DFT-r2SCAN run on Pa2GeAsTe2 in P4_2/mmc, tetragonal finished: magnetic moment = 0.00 μB/atom
DFT-r2SCAN run on fluorite-type PtGa2 in Fm-3m finished: shear modulus G = 23 GPa, elastic modulus = 66 GPa
DFT-HSE06 run on orthorhombic beryllium silicon nitride finished: magnetic moment = 0.00 μB/atom
DFT-PBE run on Rb2O3 in I-43d finished: largest atomic magnetic moment = 0.21 Bohr magnetons, μ_0M_s = 0.11 T, magnitude of the spin polarisation P at the Fermi energy = 100 %, FM stabilisation energy against the most favourable competing order = 5 meV per magnetic atom
r²SCAN+rVV10 run on Hf3VTe2 in C2/m finished: V/N = 22.5 Å³/atom
r²SCAN+U run on vanadium oxydichloride in Imm2, orthorhombic finished: V/N = 19.8 Å³/atom
DFT-PBE run on Cu5FeS12 in P2/m, no spin finished: heat of formation = -0.15 eV/atom
DFT-PBE run on La2Ni5B4 in C2/m finished: heat of formation = -0.44 eV/atom
optB86b-vdW run on LaCl2F in P6_3/mmc, hexagonal finished: magnetic moment = 0.00 μB/atom
DFT-r2SCAN run on Ba2TaO3N in Immm, orthorhombic finished: magnetic moment = 0.00 μB/atom
DD-r²SCANH run on Ca2Al2(B2O5)(BO3)2 in C2/c, monoclinic finished: offset of the lowest direct gap above the band gap computed with DD-r²SCANH = 0.12 eV
DFT-r2SCAN run on Li3AuO3 in C2/m finished: ε_elec from r2SCAN = 3.95